DFT results

1. Sc- and V-codoped o-Hf0.5Zr0.5O2 (Pca2₁), Sc at 9.38% and V at 9.38% of the cation sublattice, stress-free, one quasi-random Hf13Zr13Sc3V3O64 cell, single domain, axis 1 the long one and 3 along the polarization as counted from fluorite: PBEsol (remark: not checked against measurements) stress-form piezoelectric constant (e31) -1.50 C m⁻², stress-form piezoelectric constant (e32) -1.01 C m⁻², stress-form piezoelectric constant (e15) -0.86 C m⁻², stress-form piezoelectric constant (e24) 0.35 C m⁻²